Simulation summary

monoclinic HfO2 (space group P21/c), S on O's site, on the O site with 3 Hf neighbours at a mean 2.08 Å, net spin 0 μB at charge +6 and 1 μB at charge +5, in a metastable form at charge +5; DFT (r2SCAN) (remark: it has rearranged away from the named sites; the same atoms are lower as another defect; one charge is never the lowest (negative U); an unsure charge correction; such energies were too low in their lab check); Eem^vert (e⁻ capture, initial q = +6) 1.08 eV